Computed values

Within PBEsol on rescaled r²SCAN geometries, a suspended (110)-oriented film, 1.09 nm in thickness, of Ir [Fm-3m, No. 225] (8 atomic layers, with 9.5 H atoms/nm² adsorbed in an ordered layer on the top face, 300 K, current along [1-10]) (remark: not checked against measurements; for the clean film: a lower magnetic state may have been missed; for the clean film: functionals differ widely on its moments) is found to have a ratio to the clean film's ballistic conductance (along the same crystal direction) of 0.987.
A free-standing 1.1 nm thick (100) film of Mo [Im-3m] (7 atomic layers, with 10.1 Cl atoms/nm² adsorbed in an ordered layer on the top face, 300 K, current along [001]) was studied in PBEsol on rescaled r²SCAN geometries (remark: not checked against measurements; the adsorbed atoms are so close that they probably repel and overlap; for the clean film: functionals differ widely on its moments), where its ratio to the clean film's ballistic conductance (along the same crystal direction) equals 0.810.
Within PBEsol on rescaled r²SCAN geometries, a suspended (001)-oriented film, 0.84 nm in thickness, of NiSi [Pnma, No. 62] (12 atomic layers, both faces Si-terminated and cut 0.59 Å above the next Ni layer, with 5.9 O atoms/nm² adsorbed in an ordered layer on the top face, 300 K, current along [010]) (remark: not checked against measurements; for the clean film: a slightly lower magnetic state may exist) is found to have a ratio to the clean film's ballistic conductance (along the same crystal direction) of 0.824.
Within RPBE on rescaled r²SCAN geometries, a suspended (111)-oriented film, 0.62 nm in thickness, of NiSi2 [Fm-3m, No. 225] (6 atomic layers, both faces Si-terminated and cut 0.78 Å above the next Ni layer, with 8 N atoms/nm² adsorbed in an ordered layer on the top face, 300 K, current along [1-21]) (remark: not checked against measurements; for the clean film: a slightly lower magnetic state may exist) is found to have a ratio to the clean film's ballistic conductance (along the same crystal direction) of 0.783.
Within r2SCAN, a free-standing 0.69 nm thick (100) film of NbAs [I41md] (4 atomic layers, with 2.4 H atoms/nm² adsorbed in an ordered layer on the top face, 300 K, current along [010]) (remark: not checked against measurements; a slightly lower magnetic state may exist; for the clean film: a slightly lower magnetic state may exist) is found to have a ratio to the clean film's ballistic conductance (along the same crystal direction) of 0.865.
A suspended (001)-oriented film, 1.07 nm in thickness, of TiSi2 [Fddd, No. 70] (with a the shortest axis and c the longest, 5 atomic layers, with 5.1 O atoms/nm² adsorbed in an ordered layer on the top face, 300 K, current along [100]) was studied in r2SCAN (remark: not checked against measurements; for the clean film: magnetic here, unlike the bulk, perhaps spuriously; for the clean film: functionals differ widely on its moments), where its ratio to the clean film's ballistic conductance (along the same crystal direction) equals 1.03.
A free-standing 0.8 nm thick (0001) film of MoP [P-6m2] (5 atomic layers, both faces Mo-terminated, with 5.5 O atoms/nm² adsorbed in an ordered layer on the top face, 300 K, current along [11-20]) was studied in RPBE on rescaled r²SCAN geometries (remark: not checked against measurements; for the clean film: functionals differ widely on its moments), where its ratio to the clean film's ballistic conductance (along the same crystal direction) equals 0.608.
Within r2SCAN, a free-standing 0.78 nm thick (001) film of MoSi2 [I4/mmm] (6 atomic layers, both faces Si-terminated and cut 1.29 Å above the next Mo layer, with 9.7 H atoms/nm² adsorbed in an ordered layer on the top face, 300 K, current along [110]) (remark: not checked against measurements; for the clean film: very sensitive to the Fermi level) is found to have a ratio to the clean film's ballistic conductance (along the same crystal direction) of 1.76.